4H-SiC (P63mc), B on Si's site next to Cl on C's site, 4H polytype, charge +1, C1 symmetry | r²SCAN | average distance between the defect B atom and 3 neighboring C atoms 1.647 Å | net μ_spin 1 μ_B